Computed values

HSE06+rVV10 on r²SCAN+rVV10 geometries gives isolated platinum atom on a free-standing hexagonal BN monolayer with a single boron vacancy (adsorption minimum, periodically repeated 71-atom sheet) a highest filled level relative to the vacuum (on the atom's side) of -5.00 eV and a lowest empty level relative to the vacuum (on the atom's side) of -3.40 eV.
LC-ωPBE-D3(BJ)/SMD//B3LYP-D4 predicts that the aqueous oxidation of the Si-B bond of Si(OH)3-BH3⁻ (a cluster model of boron-doped silicon) by H2O2 (3 additional explicit water molecules, 1 M etchant, single-step oxidation) (remark: this method missed its lab check; B3LYP-D4 and ωB97M-V disagree, so the saddle may be misplaced) has a Gibbs energy barrier at 25 °C (largest rise from the reactants or any minimum reached first) of 170.5 kJ/mol and a log10 of the Eyring rate per bond in s⁻¹ (25 °C, 1 mol/L of etchant) of -17.1.
r²SCAN+rVV10 gives a Na dopant on a W site in 2H-WSe2 (P6_3/mmc, #194) a Bader charge of the Na atom (defect charge 0) of 0.80 e.
HSE06+rVV10 on r²SCAN+rVV10 geometries gives free-standing monolayer 1H-MoS2 with one Nb_Mo substitutional defect and one adsorbed Al atom (remark: not checked against measurements) a barrier to pass through the sheet from where it lands of 4.72 eV.
HSE06 on r²SCAN+rVV10 geometries predicts that a freestanding ZrO2 membrane with (110) faces and 5 cation layers, derived from the polar oIII polymorph (Pca2_1) (uncapped clean surfaces, c-axis polar) (remark: not checked against measurements; the k-mesh can miss a band edge) has an electron affinity (from the bulk band edge, face with the higher vacuum level) of 1.41 eV and an electron affinity (from the bulk band edge, face with the lower vacuum level) of 1.28 eV.
optB88-vdW//rev-vdW-DF2 gives the dissociation of Ni(CH3CH(CH3)NC(CH2)NCH(CH3)CH3)* into Ni* and CH3CH(CH3)NC(CH2)NCH(CH3)CH3* on Si-terminated NiSi2(111) (remark: this method puts whole depositions too far uphill) a reaction energy (each species adsorbed separately) of -0.19 eV.
rev-vdW-DF2//r²SCAN+rVV10 gives the reaction EtOH → OEt* + H* (by O-H scission; EtOH = ethanol) on clean W(110) surface (supercell area of 1.13 nm²) (remark: r2SCAN+rVV10 missed its lab check on barriers) an activation barrier (from the adsorbed state) of 0.32 eV and a transition-state energy (relative to the separated reactants) of -0.65 eV.
vdW-DF2 predicts that Si2Cl6 on the bare tantalum (110) surface (coverage 0.81 per nm², reacted: split into SiCl (on Ta), 5 × Cl (on Ta) and Si (on Ta), 1 Si-Si and 5 Si-Cl bonds opened) (remark: the same calculation in r2SCAN+rVV10 missed its lab check; other products may be lower) has a reactive adsorption energy from the gas (negative if exothermic) of -8.30 eV.
r²SCAN on HSE06 geometries gives a substitutional Ge dopant next to a substitutional Zn dopant in diamond cubic Si (charge +1, spin 3/2, about C3v symmetry, nucleus: Si with 3 Si at 2.34 Å and 1 Zn at 2.44 Å, 2.44 Å from the atom with the most spin, mean of 3 alike) (remark: the ground state is unsure; probably depends on the cell's size; sensitive to the k-mesh; the isotropic part lacks core polarization) an isotropic ²⁹Si hyperfine coupling a of -19.4 MHz and an axial ²⁹Si hyperfine coupling b (A∥ = a + 2b) of -7.99 MHz.
harmonic transition-state theory on r²SCAN+rVV10//rev-vdW-DF2 predicts that adsorbed Si2H6 + adsorbed Cl → adsorbed SiH3SiH2 + adsorbed HCl on Si-terminated tetragonal WSi2(112) (remark: the same calculation in rev-vdW-DF2 missed its lab check on barriers; a lower path, on which other bonds change too, may exist) has a log10 of the forward rate constant in s⁻¹ (200 °C, per site at unit coverages) of -2.8, a log10 of the forward rate constant in s⁻¹ (300 °C, per site at unit coverages) of -0.2, a log10 of the forward rate constant in s⁻¹ (400 °C, per site at unit coverages) of 1.6 and a log10 of the backward rate constant in s⁻¹ (300 °C, per site at unit coverages) of 4.7.
RPBE predicts that fcc Ir with a Σ19 (532)[-111] symmetric tilt grain boundary (remark: the same calculation in r2SCAN missed its lab check) has a grain boundary energy of 1.440 J/m².
transition-state theory on r²SCAN+rVV10 gives the reaction Zn-O + H2O → Zn-OH + H-O of one molecule with one Zn-O bond in InGaZnO4 glass (for one 1.97 Å Zn–O bond chosen for a low-energy transition state, attacked Zn bonded to 4 O, leaving O bonded to 2 Zn and 2 In at 84°, 113° and 166° to that bond) (remark: not checked against measurements; a learned potential made the glass; other bonds change too; the search is unsure in glasses with a metal; includes the molecule's move from another atom, where it may react more easily; the attacked bond doesn't fully break; no tunnelling or back reaction) a log10 of the rate constant in s⁻¹ (once the molecule is beside the bond, 400 °C) of 11.1 and a log10 of the rate constant in s⁻¹ (once the molecule is beside the bond, 900 °C) of 11.9.
transition-state theory on optB88-vdW//r²SCAN+rVV10 predicts that the reaction [C6H6N]* + MoCl5 → Cl* + [C6H6N]MoCl4 at a full inhibitor layer of aniline (bound by aniline + OH* → C6H6N* + H2O; 4.2 per nm²) on a-HfO2 (6.7 OH/nm²) (A = 1.19 nm², P = 10 Pa) (remark: not checked against measurements; from a constrained structure, not a true saddle; one patch of a glass that a learned potential made; with estimated vibrations) has a log10 of the reverse rate constant in s⁻¹ (400 °C) of -2.5 and a log10 of the reaction probability per collision (400 °C) of -8.0.
r2SCAN gives an Pb atom inserted into amorphous Al2O3 (charge q = +4, EF − E_VBM = Eg/2, mean of the per-cell minimum-energy sites) (remark: not checked against measurements; a learned potential made the glass) a solution energy (against bulk Pb) of 7.17 eV and a solution energy (against a free Pb atom) of 4.36 eV.
r2SCAN gives a F dopant on an O site in hexagonal GeO2 (minimum-energy configuration at every charge state) (remark: not checked against measurements) a lowest principal value of the elastic dipole (positive if it expands the crystal) (charge +1, Fermi level at the valence band top) of -2.0 eV, a middle principal value of the elastic dipole (positive if it expands the crystal) (charge +1, Fermi level at the valence band top) of -0.1 eV and a highest principal value of the elastic dipole (positive if it expands the crystal) (charge +1, Fermi level at the valence band top) of 1.9 eV.
HISS predicts that B on Ga's site next to a vacancy of Ga in wurtzite GaN (P63mc) (net spin 2 μB at charge -1 and 1 μB at charge -2) (remark: such barriers missed their lab check, and real ones can be far lower) has a Marcus capture barrier (electron capture at charge -1) of 0.39 eV and a Marcus capture barrier (hole capture at charge -2) of 0.85 eV.